| crystal | space group | system | theory | remark | result |
|---|---|---|---|---|---|
| BeSnSb2 | I-42d | (110) surface, 19.2 Å film | rev-vdW-DF2 | doubtful: it includes the strain energy of another functional's geometry | surface energy γ 0.8 J m-2 |
| tetragonal spinel GeCu₂O₄ | - | cobalt atom occupying a copper lattice site, 1 out of 8 | rev-vdW-DF2+U | not the ground state | total magnetic moment per cell 10 μB; largest single-site spin moment (m_max) 2.723 μB |
| tetragonal LaRh₂Cu₄ | I4/mmm | - | HSE06 | - | N(E) within ~0.4 eV of EF 0.580 states/eV per atom |
| rhombohedral CaCu₄P₂ | R3̄m | oxygen atom occupying a phosphorus lattice site, 1 out of 8 | HSE06 | - | N(E) within ~0.4 eV of EF 0.145 states/eV per atom |
| hexagonal VCrIr₆ | P6̄m2 | neutral vacant iridium site (site 1 of 2), 24 atoms per supercell | MS-B86bl | - | N(E) within ~0.4 eV of EF 0.671 states/eV per atom |
| orthorhombic BaSrCo₃O₅ | Imm2 | - | rigid-ion Morse (force field) | doubtful: it relaxed to a cell whose proportions differ from the given one's by over 8% | transverse sound velocity vt of the polycrystalline aggregate 2.644 km/s; Debye temperature ΘD from the average sound velocity 367.6 K |
| hexagonal MgPdGa | P6̄2m | (101̄0) facet, d_slab = 8.5 Å | PBEsol | - | N(E) within ~0.2 eV of EF 0.407 states/eV per atom |
| Cs2NaLaBr2Cl4 | I4/mmm | - | SevenNet-l3i5+D3(BJ) (machine-learned potential) | - | highest zone-center phonon frequency of the computed cell 262.7 cm⁻¹ |
| tetragonal CdSn₃Te₄ | P4/mmm | (110) facet, d_slab = 6.2 Å | TASK | - | CBM depth below vacuum 3.7 eV |
| monoclinic ScBi₃S₆ | P2₁/m | (010) facet, d_slab = 7.7 Å | optPBE-vdW | doubtful: it includes the strain energy of another functional's geometry | surface energy γ 0.4 J m-2 |
| rhombohedral ordered Mg₀.₅Cd₀.₅I₂ | R3̄m | indium atom occupying a cadmium lattice site, 1 out of 4 | LDA | doubtful: the moment doesn't fit the electron count, so bands are partly filled on this k-mesh | total magnetic moment per cell 0.555 μB; largest single-site spin moment (m_max) 0.156 μB |
| La10Sn4O3 | I4/mmm | Bi substituting for Sn (9-fold site), 1 in 8 | LDA | - | N(E) within ~0.4 eV of EF 0.818 states/eV per atom |